{"compound": "B1 TaC", "system": "uniaxial strain ε = -1.5% along [111]", "method": "PET-OMAD-S (machine-learned potential)", "strain energy [meV per atom]": 2.339, "σ (uniaxial, tension positive) [GPa]": -4.394}
{"compound": "W3Ti4MoSi8", "space_group": "Pm", "system": "-0.8% biaxial strain in the (010) plane", "method": "rev-vdW-DF2", "calculated energy band gap [eV]": 0.0}